calcium ferrite-type NaScTiO4 | an independent-particle absorption spectrum (r²SCAN, shifted to HSE06's gap) | Δn at 589 nm (for hν < direct Eg): 0.147 | refractive index at 589 nm (for photon energies below the direct gap): 2.12 | calculated absorption onset relative to the band gap: 0.08 eV | birefringence at 589 nm: 0.147 | refractive index at 589 nm: 2.12
SnGe2N4 (R-3m), wavelength: 355, thickness: 2000, diameter: 50, bias: 3, gap: HSE06, bands: semilocal | AMSET (on r²SCAN's bands) | electron mobility in the photodiode: 871.8 cm²/(V s) | μh (photodiode): 44.1 cm²/(V s)